HfTi2N3 (R32) was studied in MS2 (remark: doubtful: it includes the strain energy of another functional's geometry), where its mixing energy relative to TiN and HfN in the P-6m2 structure equals 2.539 meV/atom.